1. Al$_{2}$PSb(11$\bar{2}$0) in R3m, film thickness 12.4 Å: DFT (r2SCAN) ionization potential (IP) 5.10 eV
2. In$_{2}$O$_{3}$, thin (0001)-oriented layer, ~10 Å thick, outermost In replaced by Y: HSE06@PBE ionization potential (IP) 4.94 eV
3. Ga$_{2}$Al$_{3}$P$_{4}$As(11$\bar{2}$0) in R3m, film thickness 3.9 Å: r²SCAN+rVV10 ionization potential (IP) 6.00 eV
4. AlBAs$_{2}$(1 1 0) in C2/m, film thickness 3.5 Å: DFT (LDA) ionization potential (IP) 5.06 eV
5. Bi$_{2}$Sb$_{4}$Se$_{3}$Te$_{6}$ in C2/m, two-dimensional crystal, 2-layer stack: DFT (LDA) ionization potential (IP) 4.95 eV
6. SnGe(10$\bar{1}$0) in P$\bar{3}$m1, H-terminated 7.4 Å slab: DFT (r2SCAN) ionization potential (IP) 4.30 eV
7. orthorhombic NaO$_{4}$Cl(0 0 1) in Cmcm, film thickness 14.2 Å: PW91 ionization potential (IP) 7.36 eV
8. In$_{2}$GaAlSe$_{6}$ in Cm, two-dimensional crystal, 2-layer stack: DFT (LDA) (remark: doubtful) ionization potential (IP) 5.54 eV